Simulation summary

α-quartz GeO₂, P_Ge-Hᵢ complex / DFT (r2SCAN) (remark: the host may rearrange around P_Ge–H_i(0)) / transition level above valence band (+2/0): 2.98 eV
Cu₃Mn₂Ge (#194) / r2SCAN with spin–orbit coupling / orbital moments (spins along [120], Mn): 0.006 μB / orbital moments (spins along c, Mn): 0.012 μB
Ag (111) bonded to rutile-type TiO₂ (100) / r2SCAN+rVV10 (remark: this method failed a lab check: a work of adhesion's change between two substrates) / work of separation: 0.59 J/m² / work of adhesion (at most twice the metal's surface energy): 0.59 J/m² / contact angle: 120 degrees
Ba2Mg6RhZn (R-3m) / DFT (r2SCAN) / nearest neighbours (Mg–Rh): 2.54 Å / nearest neighbours (Mg–Zn): 2.75 Å / nearest neighbours (Ba–Mg): 3.72 Å
Nb₂SnO₆ (#15), Sb_Sn, growth conditions giving the lowest defect formation energy / r2SCAN with HSE06 band edges (remark: further charges may be stable) / formation energy with Fermi level in mid gap: -0.18 eV
Pt₂PdCr (#123) / r2SCAN with spin–orbit coupling / orbital moments (spins along c, Cr): 0.047 μB
IrRh₃Ca₂Si₄ (#115), 193Ir Mössbauer effect / DFT (r2SCAN) / quadrupole splitting (Ir): 2.79 mm/s / field gradient Vzz (Ir): 18.1 ×10²¹ V/m² / field gradient's asymmetry (Ir): 0.00
zinc blende GeSi, Al_Si / hybrid DFT (HSE06) / transition level below conduction band (0/-1): 1.07 eV
tetragonal TaP (001) on top of Ruddlesden-Popper Ba₂ZrS₄ (001) / r2SCAN+rVV10 with HSE06 band edges (remark: this method failed a lab check: a barrier's change between two metals on one substrate) / electron barrier: 0.12 eV / hole barrier: 1.24 eV
Au₂Pd₈Ge (#12), 197Au Mössbauer effect / DFT (r2SCAN) / quadrupole splitting (Au): -0.18 mm/s / field gradient Vzz (Au): -1.69 ×10²¹ V/m² / field gradient's asymmetry (Au): 0.18
ZnAuCu₂ (#123) / DFT (r2SCAN) / quadrupole coupling size (Au): 89.4 MHz / highest NQR line (Au): 44.7 MHz
Al₂Bi₂SrO₇ (#155) / DFT (r2SCAN) / rms displacement at 298 K (Sr, c): 0.094 Å / rms displacement at 298 K (Sr, perpendicular to c): 0.099 Å / rms displacement at 298 K (Bi, c): 0.095 Å / rms displacement at 298 K (Bi, perpendicular to c): 0.098 Å / rms displacement at 298 K (Al, c): 0.101 Å / rms displacement at 298 K (Al, perpendicular to c): 0.086 Å